Simulation summary

compound, space group, functional, remark, enthalpy of formation [eV atom⁻¹], measured
WC-type VN, -, r²SCAN, -, -1.36, "VN (face centred cubic, Fm-3m): formation enthalpy = -218 kJ/mol"
hexagonal Mg3Au, "P63/mmc, No. 194", r²SCAN, doubtful: it includes the strain energy of another functional's geometry, -0.38, -
Hf2TiVO8, Pm, PBE, -, -3.06, -
rhombohedral In2Al3NP4, "R3m, No. 160", BLYP, doubtful: it includes the strain energy of another functional's geometry, -0.49, -
tetragonal TaMo2, "I4/mmm, No. 139", PBEsol, doubtful: it includes the strain energy of another functional's geometry, -0.16, -
orthorhombic ordered TiSi0.5Ge0.5, "Pmma, No. 51", LDA, -, -0.44, -
cubic WSi2, "Fm-3m, No. 225", r²SCAN, -, 0.60, "WSi2 (I4/mmm): formation enthalpy = -22.2 kcal/mol, or -0.321 eV/atom (298 K)"
trigonal GeO2, "P-3m1, No. 164", PBE+D3(BJ), -, -1.55, "GeO2 (phase not stated): formation enthalpy = -551 kJ/mol, or -1.9 eV/atom (298 K)"